Relaxed structures from a DFT study of interstitial F at the 1/2⟨110⟩ 60° dislocation in Pt (Fm-3m)

They can include metastable forms and reference structures, such as a clean host or a free molecule. Learned potentials proposed many of the starting structures, and made any amorphous part.

The defect in the dipole's cell (FPt630), relaxed in PBEsol with the first 426 atoms held:
631
Lattice="42.2779 0 -0.6929 1.1936 27.1104 0.6847 0 0 8.3149" pbc="T T T"
Pt 19.886 1.14 -0.294
Pt 26.504 3.087 -0.287
Pt 40.86 10.074 -0.264
Pt 42.398 12.442 -0.335
Pt 14.929 1.365 -0.198
Pt 28.166 5.28 -0.194
Pt 23.306 5.441 -0.23
Pt 25.012 7.633 -0.173
Pt 39.349 7.726 -0.17
Pt 36.134 9.88 -0.16
Pt 41.211 3.319 -0.053
Pt 33.006 5.25 -0.098
Pt 37.839 5.403 -0.083
Pt 29.799 7.508 -0.136
Pt 34.577 7.553 -0.115
Pt 31.403 9.778 -0.118
Pt 26.667 9.852 -0.117
Pt 28.278 12.093 -0.078
Pt 23.578 12.271 -0.046
Pt 25.168 14.496 0.01
Pt 20.491 14.74 0.061
Pt 22.11 16.962 0.119
Pt 6.497 8.136 0.16
Pt 19.104 19.406 0.208
Pt 20.867 21.591 0.25
Pt 3.283 10.302 0.276
Pt 22.611 23.738 0.27
Pt 24.325 25.874 0.278
Pt 1.832 7.935 0.397
Pt 19.376 26.111 0.375
Pt 3.902 3.552 0.641
Pt 0.425 5.613 0.55
Pt 2.385 1.282 0.67
Pt 5.384 5.79 0.67
Pt 7.409 1.505 0.841
Pt 22.359 1.022 1.047
Pt 17.409 1.259 1.143
Pt 24.053 3.176 1.091
Pt 12.444 1.446 1.191
Pt 19.124 3.394 1.151
Pt 9.064 3.68 1.159
Pt 30.59 5.237 1.244
Pt 25.738 5.352 1.16
Pt 20.866 5.542 1.173
Pt 15.929 5.752 1.247
Pt 27.405 7.556 1.227
Pt 22.625 7.728 1.214
Pt 41.734 7.829 1.162
Pt 38.498 9.97 1.181
Pt 14.135 3.605 1.255
Pt 35.419 5.313 1.308
Pt 40.266 5.507 1.277
Pt 10.762 5.854 1.346
Pt 32.19 7.507 1.269
Pt 36.963 7.631 1.253
Pt 17.899 7.949 1.26
Pt 13.284 8.148 1.343
Pt 29.034 9.793 1.27
Pt 33.769 9.811 1.255
Pt 24.306 9.941 1.27
Pt 19.616 10.17 1.302
Pt 25.925 12.167 1.324
Pt 42.171 1.156 1.377
Pt 8.763 8.133 1.436
Pt 14.958 10.408 1.369
Pt 21.236 12.392 1.36
Pt 16.558 12.638 1.411
Pt 22.828 14.614 1.423
Pt 7.009 26.345 1.436
Pt 10.299 10.499 1.458
Pt 11.866 12.784 1.473
Pt 18.149 14.861 1.467
Pt 13.451 15.044 1.499
Pt 8.742 15.061 1.545
Pt 19.773 17.083 1.526
Pt 15.062 17.283 1.539
Pt 10.327 17.362 1.539
Pt 7.154 19.589 1.536
Pt 3.893 21.74 1.505
Pt 8.726 21.892 1.52
Pt 5.439 24.047 1.453
Pt 5.625 10.413 1.583
Pt 7.17 12.741 1.56
Pt 4.032 14.919 1.631
Pt 5.595 17.263 1.58
Pt 21.477 19.298 1.577
Pt 16.719 19.502 1.596
Pt 11.931 19.631 1.558
Pt 23.322 21.483 1.603
Pt 13.566 21.857 1.617
Pt 10.327 24.161 1.561
Pt 4.186 8.041 1.68
Pt 0.937 10.184 1.742
Pt 2.468 12.557 1.679
Pt 18.426 21.693 1.653
Pt 20.14 23.853 1.695
Pt 15.229 24.049 1.711
Pt 21.849 25.993 1.715
Pt 11.971 26.372 1.709
Pt 16.908 26.219 1.792
Pt 2.878 5.714 1.933
Pt 1.406 3.435 2.005
Pt 4.893 1.414 2.082
Pt 6.46 3.672 2.175
Pt 42.398 12.442 2.437
Pt 19.886 1.14 2.478
Pt 9.943 1.492 2.474
Pt 26.504 3.087 2.484
Pt 21.594 3.28 2.498
Pt 23.306 5.441 2.541
Pt 40.859 10.074 2.507
Pt 14.929 1.365 2.573
Pt 16.637 3.508 2.587
Pt 28.166 5.28 2.577
Pt 18.411 5.65 2.59
Pt 8.079 5.824 2.644
Pt 29.799 7.508 2.636
Pt 25.012 7.633 2.599
Pt 39.349 7.726 2.602
Pt 20.252 7.835 2.617
Pt 36.134 9.88 2.612
Pt 41.211 3.319 2.719
Pt 11.615 3.668 2.662
Pt 33.006 5.25 2.674
Pt 37.839 5.403 2.688
Pt 13.394 5.828 2.683
Pt 34.577 7.553 2.657
Pt 15.576 8.061 2.684
Pt 31.403 9.778 2.654
Pt 26.667 9.852 2.654
Pt 21.955 10.049 2.667
Pt 17.285 10.295 2.717
Pt 28.278 12.093 2.694
Pt 23.578 12.271 2.726
Pt 11.017 8.177 2.773
Pt 12.629 10.482 2.798
Pt 18.898 12.518 2.77
Pt 14.214 12.732 2.826
Pt 25.168 14.496 2.782
Pt 20.491 14.74 2.833
Pt 4.534 26.236 2.789
Pt 6.497 8.136 2.932
Pt 7.97 10.47 2.898
Pt 9.519 12.784 2.899
Pt 15.803 14.967 2.87
Pt 11.096 15.078 2.904
Pt 22.11 16.962 2.891
Pt 17.423 17.193 2.923
Pt 7.96 17.331 2.938
Pt 12.695 17.344 2.923
Pt 4.767 19.512 2.939
Pt 9.541 19.634 2.925
Pt 6.312 21.83 2.886
Pt 11.142 21.902 2.95
Pt 7.883 24.131 2.87
Pt 9.486 26.403 2.935
Pt 3.283 10.302 3.048
Pt 4.817 12.664 3.001
Pt 6.387 15.004 2.968
Pt 3.231 17.173 3.01
Pt 19.104 19.406 2.98
Pt 14.325 19.58 2.967
Pt 20.867 21.591 3.021
Pt 15.994 21.783 3.035
Pt 22.611 23.738 3.042
Pt 12.779 24.121 3.044
Pt 24.325 25.874 3.05
Pt 1.679 14.814 3.077
Pt 17.681 23.958 3.103
Pt 19.376 26.111 3.147
Pt 1.832 7.935 3.169
Pt 14.443 26.308 3.173
Pt 0.425 5.613 3.322
Pt 2.385 1.282 3.441
Pt 3.902 3.552 3.412
Pt 5.385 5.79 3.442
Pt 7.409 1.505 3.613
Pt 22.359 1.022 3.818
Pt 17.409 1.259 3.915
Pt 24.053 3.176 3.863
Pt 19.124 3.394 3.923
Pt 9.064 3.68 3.931
Pt 25.738 5.352 3.931
Pt 20.866 5.543 3.944
Pt 41.734 7.829 3.933
Pt 12.444 1.446 3.963
Pt 14.135 3.605 4.027
Pt 30.59 5.237 4.016
Pt 40.266 5.507 4.048
Pt 15.929 5.752 4.018
Pt 32.19 7.507 4.04
Pt 27.405 7.556 3.998
Pt 36.963 7.631 4.025
Pt 22.625 7.728 3.986
Pt 17.9 7.949 4.032
Pt 29.034 9.793 4.042
Pt 33.769 9.811 4.026
Pt 24.306 9.941 4.042
Pt 38.498 9.97 3.953
Pt 42.171 1.156 4.149
Pt 35.419 5.313 4.079
Pt 10.763 5.854 4.118
Pt 13.284 8.148 4.114
Pt 19.616 10.17 4.074
Pt 14.958 10.408 4.14
Pt 25.925 12.167 4.095
Pt 21.236 12.392 4.132
Pt 8.763 8.133 4.208
Pt 10.299 10.499 4.23
Pt 16.558 12.638 4.183
Pt 11.866 12.784 4.245
Pt 22.828 14.614 4.195
Pt 18.149 14.861 4.239
Pt 5.439 24.047 4.225
Pt 7.009 26.345 4.208
Pt 7.17 12.741 4.331
Pt 13.451 15.044 4.271
Pt 8.742 15.061 4.316
Pt 19.773 17.083 4.298
Pt 15.062 17.283 4.311
Pt 10.327 17.362 4.311
Pt 21.477 19.298 4.349
Pt 7.153 19.589 4.308
Pt 11.931 19.631 4.33
Pt 3.893 21.74 4.277
Pt 8.726 21.892 4.292
Pt 10.327 24.161 4.332
Pt 5.625 10.413 4.355
Pt 2.468 12.557 4.45
Pt 4.032 14.919 4.403
Pt 5.595 17.263 4.352
Pt 16.719 19.502 4.367
Pt 23.322 21.483 4.375
Pt 18.426 21.693 4.425
Pt 13.566 21.857 4.389
Pt 4.186 8.041 4.452
Pt 0.937 10.184 4.514
Pt 20.14 23.853 4.467
Pt 15.229 24.049 4.482
Pt 21.849 25.992 4.487
Pt 11.971 26.372 4.48
Pt 16.908 26.219 4.564
Pt 2.878 5.714 4.705
Pt 1.406 3.435 4.777
Pt 4.894 1.414 4.854
Pt 6.46 3.672 4.947
Pt 19.886 1.14 5.25
Pt 9.943 1.492 5.246
Pt 42.398 12.442 5.208
Pt 14.929 1.365 5.345
Pt 26.504 3.087 5.256
Pt 21.594 3.28 5.27
Pt 28.166 5.28 5.349
Pt 23.306 5.441 5.313
Pt 40.859 10.074 5.279
Pt 16.638 3.508 5.359
Pt 11.615 3.668 5.433
Pt 33.006 5.25 5.445
Pt 18.412 5.65 5.362
Pt 8.079 5.824 5.416
Pt 29.799 7.508 5.408
Pt 25.012 7.633 5.37
Pt 34.577 7.553 5.428
Pt 39.349 7.726 5.373
Pt 20.252 7.835 5.389
Pt 31.403 9.778 5.425
Pt 26.667 9.852 5.426
Pt 36.134 9.88 5.384
Pt 21.955 10.049 5.439
Pt 41.211 3.319 5.491
Pt 37.839 5.403 5.46
Pt 13.394 5.828 5.455
Pt 15.576 8.061 5.456
Pt 11.017 8.177 5.545
Pt 17.285 10.295 5.489
Pt 28.278 12.093 5.466
Pt 23.578 12.271 5.498
Pt 18.898 12.518 5.542
Pt 12.629 10.482 5.569
Pt 14.214 12.732 5.597
Pt 25.168 14.495 5.554
Pt 20.491 14.74 5.604
Pt 15.803 14.967 5.641
Pt 7.883 24.131 5.642
Pt 4.534 26.236 5.56
Pt 6.497 8.136 5.703
Pt 7.97 10.47 5.67
Pt 9.519 12.784 5.67
Pt 6.387 15.004 5.739
Pt 11.096 15.078 5.675
Pt 22.11 16.962 5.663
Pt 17.423 17.193 5.695
Pt 7.96 17.331 5.71
Pt 12.695 17.344 5.695
Pt 4.767 19.512 5.711
Pt 9.541 19.634 5.697
Pt 14.325 19.58 5.739
Pt 6.312 21.83 5.658
Pt 11.142 21.902 5.722
Pt 9.486 26.403 5.706
Pt 3.283 10.302 5.819
Pt 4.817 12.664 5.772
Pt 1.679 14.814 5.848
Pt 3.231 17.173 5.782
Pt 19.104 19.406 5.751
Pt 20.867 21.591 5.793
Pt 15.994 21.783 5.807
Pt 22.61 23.738 5.813
Pt 12.779 24.121 5.815
Pt 24.325 25.874 5.822
Pt 1.832 7.935 5.94
Pt 17.68 23.958 5.875
Pt 19.376 26.111 5.919
Pt 14.443 26.308 5.944
Pt 0.425 5.613 6.093
Pt 2.385 1.282 6.213
Pt 3.902 3.552 6.184
Pt 5.385 5.79 6.213
Pt 7.409 1.505 6.384
Pt 22.359 1.022 6.59
Pt 24.053 3.176 6.634
Pt 17.409 1.259 6.687
Pt 12.444 1.446 6.735
Pt 19.124 3.394 6.695
Pt 9.064 3.68 6.702
Pt 25.738 5.352 6.703
Pt 20.866 5.543 6.716
Pt 41.734 7.829 6.705
Pt 38.498 9.97 6.725
Pt 14.135 3.605 6.798
Pt 30.59 5.237 6.788
Pt 40.266 5.507 6.82
Pt 15.929 5.752 6.79
Pt 32.19 7.507 6.812
Pt 27.405 7.556 6.77
Pt 36.963 7.631 6.797
Pt 22.625 7.728 6.758
Pt 17.9 7.949 6.803
Pt 29.034 9.793 6.814
Pt 33.769 9.811 6.798
Pt 24.306 9.941 6.814
Pt 19.616 10.17 6.846
Pt 42.171 1.156 6.921
Pt 35.419 5.313 6.851
Pt 10.762 5.854 6.889
Pt 13.284 8.148 6.886
Pt 14.958 10.408 6.912
Pt 25.925 12.167 6.867
Pt 21.236 12.392 6.904
Pt 8.763 8.133 6.98
Pt 10.299 10.499 7.002
Pt 16.558 12.638 6.954
Pt 11.866 12.784 7.017
Pt 22.828 14.614 6.966
Pt 18.149 14.861 7.011
Pt 13.451 15.044 7.042
Pt 3.893 21.74 7.048
Pt 5.439 24.047 6.996
Pt 7.009 26.345 6.979
Pt 5.625 10.413 7.126
Pt 7.17 12.741 7.103
Pt 8.742 15.061 7.088
Pt 19.773 17.083 7.07
Pt 5.595 17.263 7.123
Pt 15.062 17.283 7.083
Pt 10.327 17.362 7.083
Pt 21.477 19.298 7.12
Pt 16.719 19.502 7.139
Pt 7.153 19.589 7.08
Pt 11.931 19.631 7.101
Pt 23.322 21.483 7.147
Pt 8.726 21.892 7.063
Pt 10.327 24.161 7.104
Pt 4.186 8.041 7.224
Pt 2.468 12.557 7.222
Pt 4.032 14.919 7.174
Pt 18.426 21.693 7.196
Pt 13.566 21.857 7.16
Pt 20.14 23.853 7.239
Pt 0.937 10.184 7.286
Pt 15.229 24.049 7.254
Pt 21.849 25.992 7.259
Pt 16.908 26.219 7.336
Pt 11.971 26.372 7.252
Pt 1.406 3.435 7.549
Pt 2.878 5.714 7.477
Pt 4.893 1.414 7.625
Pt 6.46 3.672 7.718
Pt 9.943 1.492 8.018
Pt 21.594 3.28 8.042
Pt 16.637 3.508 8.131
Pt 18.411 5.65 8.134
Pt 11.615 3.668 8.205
Pt 8.079 5.824 8.187
Pt 13.393 5.828 8.227
Pt 20.252 7.835 8.16
Pt 15.576 8.061 8.227
Pt 21.955 10.049 8.211
Pt 11.017 8.177 8.317
Pt 17.285 10.295 8.261
Pt 12.629 10.482 8.341
Pt 18.898 12.518 8.314
Pt 4.533 26.236 8.332
Pt 7.97 10.47 8.442
Pt 14.214 12.732 8.369
Pt 9.519 12.784 8.442
Pt 15.803 14.967 8.413
Pt 11.096 15.078 8.447
Pt 6.312 21.83 8.429
Pt 7.883 24.131 8.414
Pt 4.817 12.664 8.544
Pt 6.387 15.004 8.511
Pt 17.423 17.193 8.467
Pt 7.96 17.331 8.482
Pt 12.695 17.344 8.467
Pt 4.767 19.512 8.483
Pt 9.541 19.634 8.468
Pt 14.325 19.58 8.511
Pt 11.142 21.902 8.493
Pt 9.485 26.403 8.478
Pt 1.679 14.814 8.62
Pt 3.231 17.173 8.554
Pt 15.994 21.783 8.578
Pt 17.68 23.958 8.647
Pt 12.779 24.121 8.587
Pt 14.443 26.308 8.716
Pt 24.821 0.924 -0.37
Pt 29.766 0.777 -0.303
Pt 39.267 14.577 -0.26
Pt 37.699 12.216 -0.207
Pt 36.129 16.698 -0.156
Pt 31.409 2.979 -0.142
Pt 32.987 12.07 -0.118
Pt 34.564 14.378 -0.13
Pt 34.718 0.795 -0.02
Pt 39.686 1.041 0.01
Pt 36.29 3.095 -0.032
Pt 29.863 14.344 -0.047
Pt 31.444 16.609 -0.029
Pt 33.041 18.933 -0.018
Pt 26.782 16.724 0.057
Pt 28.471 18.977 0.091
Pt 23.827 19.17 0.162
Pt 30.49 21.246 0.164
Pt 25.727 21.375 0.186
Pt 32.627 23.418 0.195
Pt 27.569 23.559 0.188
Pt 29.289 25.719 0.229
Pt 34.309 25.626 0.574
Pt 37.873 23.598 0.788
Pt 42.817 23.834 0.782
Pt 39.361 25.874 0.751
Pt 36.485 21.329 0.884
Pt 41.343 21.537 0.878
Pt 27.288 0.846 1.016
Pt 39.934 19.206 1.027
Pt 28.955 3.025 1.145
Pt 40.051 12.324 1.115
Pt 41.612 14.696 1.059
Pt 38.468 16.84 1.137
Pt 32.244 0.728 1.246
Pt 35.344 12.129 1.23
Pt 36.919 14.469 1.193
Pt 35.277 19.022 1.243
Pt 33.848 3.007 1.321
Pt 30.631 12.056 1.292
Pt 32.215 14.341 1.303
Pt 33.784 16.659 1.298
Pt 37.185 0.901 1.402
Pt 38.741 3.203 1.353
Pt 27.515 14.401 1.37
Pt 29.112 16.646 1.403
Pt 30.769 18.934 1.429
Pt 2.055 26.115 1.411
Pt 24.447 16.833 1.476
Pt 26.163 19.059 1.512
Pt 2.391 19.418 1.594
Pt 28.168 21.306 1.553
Pt 33.551 21.303 1.558
Pt 30.06 23.501 1.556
Pt 25.085 23.641 1.612
Pt 26.799 25.795 1.628
Pt 0.879 17.067 1.684
Pt 31.778 25.653 1.686
Pt 35.233 23.419 2.003
Pt 36.812 25.705 2.105
Pt 41.837 25.995 2.122
Pt 40.332 23.719 2.184
Pt 42.298 19.313 2.341
Pt 38.9 21.428 2.288
Pt 24.819 0.925 2.402
Pt 40.812 16.949 2.443
Pt 29.76 0.784 2.469
Pt 39.269 14.579 2.509
Pt 37.574 19.108 2.511
Pt 31.409 2.977 2.628
Pt 37.699 12.222 2.562
Pt 34.566 14.389 2.638
Pt 36.127 16.724 2.601
Pt 34.71 0.782 2.75
Pt 36.287 3.092 2.738
Pt 32.988 12.075 2.653
Pt 29.865 14.347 2.725
Pt 31.447 16.628 2.741
Pt 33.025 18.989 2.749
Pt 39.674 1.035 2.78
Pt 26.78 16.722 2.827
Pt 2.99 23.942 2.841
Pt 28.48 18.98 2.855
Pt 23.83 19.172 2.932
Pt 30.803 21.276 2.882
Pt 25.729 21.375 2.946
Pt 1.476 21.641 2.92
Pt 32.596 23.449 2.974
Pt 27.554 23.565 2.959
Pt 29.279 25.724 3
Pt 34.3 25.606 3.336
Pt 42.804 23.832 3.55
Pt 39.326 25.858 3.517
Pt 36.308 21.356 3.582
Pt 41.323 21.534 3.646
Pt 37.812 23.573 3.554
Pt 27.29 0.845 3.789
Pt 41.612 14.696 3.832
Pt 39.941 19.19 3.786
Pt 28.956 3.025 3.918
Pt 40.052 12.323 3.886
Pt 38.471 16.823 3.9
Pt 32.246 0.729 4.018
Pt 35.344 12.128 4
Pt 36.92 14.464 3.961
Pt 35.283 18.996 4.026
Pt 33.847 3.006 4.091
Pt 38.742 3.204 4.123
Pt 30.631 12.056 4.063
Pt 32.214 14.342 4.071
Pt 27.514 14.401 4.141
Pt 33.78 16.655 4.065
Pt 37.188 0.905 4.171
Pt 29.111 16.646 4.172
Pt 24.448 16.833 4.248
Pt 30.768 18.936 4.19
Pt 2.049 26.114 4.18
Pt 26.161 19.058 4.278
Pt 28.141 21.3 4.277
Pt 33.481 21.307 4.269
Pt 30.062 23.499 4.308
Pt 2.391 19.418 4.365
Pt 25.086 23.64 4.384
Pt 26.799 25.795 4.402
Pt 0.878 17.067 4.456
Pt 31.774 25.665 4.452
Pt 35.237 23.438 4.81
Pt 36.824 25.714 4.873
Pt 41.845 25.999 4.888
Pt 38.935 21.421 5.028
Pt 40.351 23.726 4.951
Pt 42.298 19.311 5.113
Pt 29.767 0.777 5.245
Pt 24.821 0.924 5.174
Pt 40.807 16.949 5.219
Pt 37.7 12.215 5.333
Pt 39.267 14.573 5.282
Pt 37.618 19.042 5.251
Pt 31.409 2.979 5.4
Pt 32.987 12.07 5.424
Pt 34.564 14.378 5.406
Pt 36.131 16.681 5.364
Pt 34.719 0.793 5.519
Pt 36.289 3.095 5.51
Pt 29.863 14.344 5.496
Pt 31.443 16.615 5.51
Pt 33.048 18.942 5.509
Pt 39.689 1.045 5.551
Pt 26.782 16.724 5.599
Pt 28.469 18.976 5.621
Pt 30.454 21.229 5.614
Pt 2.991 23.943 5.61
Pt 23.826 19.169 5.703
Pt 25.719 21.373 5.717
Pt 1.476 21.642 5.687
Pt 32.613 23.475 5.746
Pt 27.568 23.558 5.728
Pt 29.288 25.72 5.774
Pt 34.325 25.624 6.109
Pt 36.633 21.299 6.275
Pt 37.908 23.623 6.314
Pt 42.822 23.837 6.322
Pt 39.378 25.886 6.285
Pt 41.351 21.537 6.42
Pt 27.292 0.842 6.56
Pt 41.611 14.696 6.604
Pt 39.94 19.198 6.571
Pt 28.956 3.023 6.689
Pt 40.051 12.323 6.659
Pt 36.919 14.453 6.737
Pt 38.465 16.82 6.687
Pt 32.253 0.733 6.789
Pt 30.632 12.055 6.835
Pt 35.343 12.126 6.772
Pt 32.214 14.336 6.844
Pt 33.781 16.628 6.84
Pt 35.329 18.905 6.764
Pt 37.201 0.912 6.945
Pt 33.848 3.01 6.863
Pt 38.743 3.206 6.896
Pt 27.515 14.404 6.912
Pt 29.114 16.651 6.945
Pt 24.448 16.833 7.02
Pt 30.763 18.918 6.969
Pt 32.643 21.173 6.977
Pt 2.058 26.116 6.952
Pt 26.156 19.054 7.054
Pt 2.391 19.418 7.136
Pt 28.091 21.288 7.075
Pt 30.067 23.492 7.084
Pt 0.877 17.066 7.228
F 34.673 21.385 7.237
Pt 25.091 23.639 7.155
Pt 31.797 25.65 7.238
Pt 26.802 25.793 7.173
Pt 35.43 23.556 7.579
Pt 36.883 25.761 7.648
Pt 40.37 23.728 7.729
Pt 41.858 26.001 7.665
Pt 38.943 21.435 7.829
Pt 42.3 19.312 7.885
Pt 40.808 16.952 7.99
Pt 37.591 19.098 8.055
Pt 2.996 23.944 8.383
Pt 1.484 21.642 8.462
